Task: estimate the r2SCAN ΔSCF on r2SCAN+rVV10 geometries result for a surface Hf atom (bonded to 6 O, and to N of the adsorbate; 1.5 Å below the adsorbate-free surface's top heavy atom) beside the adsorbed product of the step O-H* + SiH2(NEt2)2 → O-SiH2(NEt2)* + HNEt2 on hydroxylated monoclinic HfO2(-111), with 2.3 terminal OH and 2.3 bridging OH per nm² (coverage 0.76 per nm²) (remark: its lab check passed, but had no case like this; its calibration, in a metal, may not carry over; the product may have lower forms; less sure for a transition metal in a compound).
Answer: E_B(Hf 4f7/2) (adsorbate-free surface E_vac = 0, calibrated to one experimental line) 21.52 eV